Simulation summary

r2SCAN+rVV10 run on monoclinic Sc2SnSe5 (Cm) finished: formation energy = -1.26 eV per atom
r2SCAN run on orthorhombic BaNi (Cmcm) finished: formation energy = 0.08 eV per atom
r2SCAN run on orthorhombic silicon(IV) oxide (SiO2) (Pnma) finished: formation energy = -2.84 eV per atom; vs expt.: SiO2 (alpha quartz, P3121): formation enthalpy = -910.7 kJ/mol (single crystal, 298.15 K)
r2SCAN run on Sr2Ta2O5(SO4)2 (Cmce) finished: formation energy = -2.62 eV per atom
r2SCAN run on tetragonal HfMnCoAl (P4/nmm) finished: formation energy = -0.38 eV per atom
r2SCAN run on orthorhombic TbTiTaN4 (Pnma) finished: formation energy = -1.61 eV per atom
PBEsol run on Nb4Si (P21/m) finished: formation energy = -0.37 eV per atom
r2SCAN+U run on La4NiMn3O12 (R-3) finished: formation energy = -2.92 eV per atom
r2SCAN+rVV10 run on tetragonal titanium(IV) carbonate (Ti(CO3)2) (I-42d) finished: formation energy = -1.91 eV per atom
r2SCAN run on monoclinic In5Si2 (C2/m) finished: formation energy = 0.02 eV per atom
r2SCAN run on LaMg3N3 (P-31m) finished: formation energy = -0.89 eV per atom
r2SCAN run on monoclinic Mo4CrFe3Si4 (Pm) finished: formation energy = -0.28 eV per atom
r2SCAN run on tetragonal SrBeO2 (I-42d) finished: formation energy = -2.81 eV per atom
r2SCAN+rVV10 run on La2MgPtSe5 (P21/c) finished: formation energy = -1.66 eV per atom
r2SCAN+rVV10 run on triclinic SbSeS5 (P1) finished: formation energy = -0.01 eV per atom
r2SCAN+rVV10 run on orthorhombic SnVO3F (Pmn21) finished: formation energy = -2.46 eV per atom